With HSE06, we obtain for LaPdCuZn [R3m] (remark: without LO-TO splitting) a top zone-centre optical mode of 187 cm⁻¹.
Calculations on RbOsF6 (rubidium osmium fluoride) [No. 166] (lattice parameters set to CsOsF6 values) with GGA-PBEsol yield a largest on-site spin moment of 1.591 Bohr magnetons.
With r2SCAN-L, we obtain for CrWMo2Pt8 [I4/mmm] a calculated energy band gap of 0.00 eV.
Calculations on ordered MgSi0.5Ge0.5Sb2 [No. 82] with GGA-PBEsol yield a hole conductivity effective mass (directional harmonic mean) of 0.123 m_0, a Voigt–Reuss–Hill shear modulus of 18.42 GPa, a VRH-averaged elastic modulus E of 48.63 GPa, a Γ-point frequency of the computational cell's topmost phonon branch of 329.4 cm⁻¹, a ΔE_mix vs. I-42d MgGeSb2 and I-42d MgSiSb2 of -0.438 meV/atom and a Voigt-Reuss-Hill Poisson ratio ν_VRH of 0.320.
Calculations on TlNbO4 (thallium niobium oxide) [No. 13] with HSE12s+SOC yield a K0 of 169 GPa.
With GGA-PBEsol, we obtain for intermetallic TaZnGaMg [No. 119] (remark: without LO-TO splitting) a top zone-centre optical mode of 314 cm⁻¹.
Calculations on Sc2BiSe (scandium bismuth selenide) [No. 166] (lattice parameters set to In2BiSe values) with GGA-PBEsol yield an electronic DOS in a window of about ±0.2 eV centered on the Fermi energy of 0.638 states/eV per atom and a mean carrier speed at the Fermi energy of 3.595 10⁵ m/s.
Calculations on Cu2CdGeS3Se [No. 8] with r²SCAN yield a lowest optical phonon frequency at Γ (imaginary shown as negative) of 56.94 cm⁻¹.